Computed values

initially bare anatase TiO2(101), after replacing 0.9 O per nm² by S, 1.16 nm² cell by r²SCAN+rVV10 (remark: from a provisional projection) → mean S-Ti ICOHP (added S bonded to 2 Ti) -4.27 eV, mean S-Ti bond order ICOBI (added S bonded to 2 Ti) 1.03